Compound	Space group	Case	Theory	Remark	Result
Ca2N2F	C2/c	-	r2SCAN	without LO-TO splitting	ω_max(Γ) 1248 cm^-1
MoCr2Si6	C222	-	r2SCAN	-	dimensionless Fröhlich hole–phonon coupling constant 0.271; h⁺ polaron binding energy 15 meV; m* (hole polaron) 0.84 m_e; mean longitudinal optical phonon energy 54 meV
kesterite Ag2ZnSiSe4	-	-	r2SCAN	-	highest polar longitudinal optical phonon frequency 413 cm^-1
BiCrTiO6	P42nm	at 600 kelvin	r2SCAN+U	-	lattice thermal conductivity κL in the a direction 4.5 W/(m·K); κL,b 4.5 W/(m·K); κ_lat (c axis) 5.0 W/(m·K)
Ca5CoO6	C2/m	at 300 kelvin	r2SCAN+U	-	lattice thermal conductivity (kL) 3.9 W/(m·K); κL (isotopically pure) 3.9 W/(m·K); lattice thermal conductivity at a grain size of 100 nm 2.8 W/(m·K); lattice thermal diffusivity (D_lat) 1.5 mm²/s; volumetric heat capacity at constant volume 2.67 MJ/(m³ K); heat-capacity-weighted anharmonic phonon linewidth as a percentage of frequency 4.4
ZnIn2SnP4	I-42m	-	r2SCAN	signs depend on the cell's orientation	purely electronic Pockels coefficient r63 -3.16 pm/V; purely electronic Pockels coefficient r41 -3.16 pm/V
ideal β-cristobalite SiO2	-	electrons	HSE06 with spin–orbit coupling	-	Seebeck coefficient at 600 K and a carrier concentration of 1e+18 cm⁻³ -518 μV/K; Seebeck coefficient at 600 K and a carrier concentration of 1e+19 cm⁻³ -322 μV/K; Seebeck coefficient at 600 K and a carrier concentration of 1e+20 cm⁻³ -142 μV/K
Sr4Hf3SnO12	P-1	at 300 K	r2SCAN	-	lattice thermal conductivity κL in the a direction 4.2 W/(m·K); κL,b 4.3 W/(m·K); κ_lat (c axis) 4.2 W/(m·K)
CaCuMg30O32	P4/mmm	-	r2SCAN	-	Ca c-axis RMS displacement at 298 K 0.059 angstrom; Ca RMS displacement ⊥ c at 298 K 0.056 angstrom; Cu c-axis RMS displacement at 298 K 0.054 angstrom; Cu RMS displacement ⊥ c at 298 K 0.068 angstrom; Mg c-axis RMS displacement at 298 K 0.063 angstrom; Mg RMS displacement ⊥ c at 298 K 0.065 angstrom
ZnGaAlTe3Se	P1	-	r2SCAN with spin–orbit coupling	-	intrinsic thermopower at 900 K with a scattering rate proportional to the density of states -430 μV/K
BaB4O7	Pmn21	-	r2SCAN	-	ν of the strongest IR band 748 cm^-1; absolute infrared intensity of the most intense band 1696 km/mol; ΣI_IR 12443 km/mol; highest polar longitudinal optical phonon frequency 1346 cm^-1
CsNaGa2H8	R-3	-	r2SCAN	-	average on-site harmonic force constant for cesium 26 N/m; average on-site harmonic force constant for sodium 26 N/m; average on-site harmonic force constant for gallium 280 N/m; average on-site harmonic force constant for hydrogen 83 N/m
KLaTe2	R-3m	-	r2SCAN+rVV10	-	K c-axis RMS displacement at 298 K 0.134 angstrom; K RMS displacement ⊥ c at 298 K 0.149 angstrom; La c-axis RMS displacement at 298 K 0.123 angstrom; La RMS displacement ⊥ c at 298 K 0.101 angstrom; Te c-axis RMS displacement at 298 K 0.117 angstrom; Te RMS displacement ⊥ c at 298 K 0.113 angstrom
PbAs2O6	P-31m	-	r2SCAN	-	Pb RMS displacement per axis at 298 K 0.097 angstrom; As RMS displacement per axis at 298 K 0.063 angstrom; O RMS displacement per axis at 298 K 0.080 angstrom
CuFeCr4Se8	F-43m	-	r2SCAN	-	Cu RMS displacement per axis at 0 K 0.048 angstrom; Fe RMS displacement per axis at 0 K 0.044 angstrom; Cr RMS displacement per axis at 0 K 0.043 angstrom; Se RMS displacement per axis at 0 K 0.040 angstrom
Sc2S3	C2/m	at 600 kelvin	r2SCAN	-	lattice thermal conductivity (kL) 2.7 W/(m·K); κL (isotopically pure) 2.7 W/(m·K); lattice thermal conductivity at a grain size of 100 nm 2.1 W/(m·K); lattice thermal diffusivity (D_lat) 1.4 mm²/s; volumetric heat capacity at constant volume 1.89 MJ/(m³ K); heat-capacity-weighted anharmonic phonon linewidth as a percentage of frequency 3.2
Ca5TaN5	Pbcm	at 600 kelvin	r2SCAN	-	third- to second-order force ratio F3/F2 in percent at classical thermal displacements 20; percent 4-phonon contribution to τ⁻¹ of heat-carrying phonons 8; percentage contribution of tunneling to thermal conductivity 30
Zn2Sn2SbP3	C2	holes	HSE06 with spin–orbit coupling	-	peak τ-scaled power factor σS²/τ at room temperature under the constraint abs(S) ≥ 100 μV K⁻¹ 5.2 ×10¹⁰ W/(m K² s); peak τ-scaled power factor σS²/τ at 600 K under the constraint abs(S) ≥ 100 μV K⁻¹ 25 ×10¹⁰ W/(m K² s)
Ti5VC6	C2/m	-	r2SCAN	-	axial strain εa (%) at a volume strain of 1% 0.33; percent change in lattice parameter b per 1% change in volume 0.33; Δc/c (%) per 1% ΔV/V 0.33
LaZnPO	P4/nmm	-	r2SCAN	-	ion-clamped dielectric constant 8.18; ionic contribution to the dielectric constant 15.8; refractive index n 2.86; birefringence 0.367; below-gap reflectance 0.232; electronic contribution to the polarizability 12.2 Å³ per formula unit
Sr4Nb2O9	P63/m	holes	r2SCAN with spin–orbit coupling	The holes are so heavy that they may hop rather than move in bands, which the calculation assumes	Seebeck coefficient at 600 K and a carrier concentration of 1e+18 cm⁻³ 799 μV/K; Seebeck coefficient at 600 K and a carrier concentration of 1e+19 cm⁻³ 600 μV/K; Seebeck coefficient at 600 K and a carrier concentration of 1e+20 cm⁻³ 402 μV/K; Seebeck coefficient at 600 K and a carrier concentration of 1e+21 cm⁻³ 201 μV/K
CuIn2AsTe2	I-4m2	-	r2SCAN with spin–orbit coupling	The undoped crystal's own electrons and holes change the coefficient by 10 μV/K or more up to 10¹⁹ per cm³ at 300 K, up to 10¹⁹ at 600 K and up to 10²⁰ at 900 K, and the second set's often at heavier doping and lower temperature too. Those values, of which some even have their sign reversed, hang on the gap, and on giving electrons and holes the same relaxation time. r2SCAN usually makes a gap too narrow. HSE06 gives these bands a gap of 0.44 eV	number density of carriers of each sign without doping at room temperature 3.1e+17 cm^-3; number density of carriers of each sign without doping at 600 K 1.9e+18 cm^-3; number density of carriers of each sign without doping at 900 K 6.1e+18 cm^-3
CuGeO3	C2/m	at 600 kelvin	r2SCAN+rVV10	-	lattice thermal conductivity κL in the a direction 2.6 W/(m·K); κL,b 13 W/(m·K); κ_lat (c axis) 2.1 W/(m·K)
Cu2ZnGeSe2S2	Pmn21	-	r2SCAN	-	ion-clamped dielectric constant 8.70; ionic contribution to the dielectric constant 2.19; refractive index n 2.95; birefringence 0.081; below-gap reflectance 0.244; electronic contribution to the polarizability 27.6 Å³ per formula unit